Computed values

Task: estimate the DFT-PBE result for AlCrMnO6V (R3).
Answer: magnetic moment 0.90 μB per atom

Task: estimate the DFT-PBEsol result for the (111) surface of Ni (Fm-3m) (4.0 Å film).
Answer: magnetic moment 0.66 μB per atom

Task: estimate the DFT-PBE result for AlCo3Fe2 (P-3m1).
Answer: magnetic moment 1.61 μB per atom

Task: estimate the DFT-PBEsol result for B4Fe2Mo (Immm).
Answer: magnetic moment 0.20 μB per atom

Q: What does DFT-PBEsol give for the (010) surface of FeCoB (Ima2) (7.5 Å film)?
A: The magnetic moment is 1.04 μB per atom.

Task: estimate the DFT-PBEsol result for a (100)-oriented surface of CoCu4 (C2/m) (slab thickness = 3.7 Å).
Answer: magnetic moment 0.37 μB per atom

Task: estimate the DFT-PBEsol result for a (001)-oriented surface of manganese monoarsenide (Pnma) (slab thickness = 8.9 Å).
Answer: magnetic moment 1.02 μB per atom

Task: estimate the optB88-vdW result for a (110)-oriented surface of B2 iron rhodium (slab thickness = 12.8 Å).
Answer: magnetic moment 2.12 μB per atom

Q: What does DFT (LDA) give for a (010) film of FeTe2 (about 9 Å thick)?
A: The magnetic moment is 0.31 μB per atom.

Q: What does rev-vdW-DF2 give for Br6CdNi2 (C2/m)?
A: The magnetic moment is 0.44 μB per atom.

Q: What does DFT (LDA) give for the (010) surface of ScMnAu4 (C2/m) (5.4 Å film)?
A: The magnetic moment is 0.77 μB per atom.

Q: What does WC give for a (110) film of cadmium(II) oxide (about 9 Å thick, with nickel in place of the outermost cadmium)?
A: The magnetic moment is 0.21 μB per atom.

Q: What does DFT-PBE give for a (11-20)-oriented surface of IrNi3 (R-3m) (slab thickness = 6.5 Å)?
A: The magnetic moment is 0.57 μB per atom.

Q: What does vdW-DF2 give for CoMn2Pd (P4/mmm)?
A: The magnetic moment is 2.26 μB per atom.

Task: estimate the DFT-PBE result for a (100)-oriented surface of MnTa (Cmmm) (slab thickness = 9.6 Å).
Answer: magnetic moment 0.83 μB per atom

Q: What does DFT-PBE give for the (110) surface of Ni2MnIn (Fm-3m) (6.4 Å film)?
A: The magnetic moment is 1.10 μB per atom.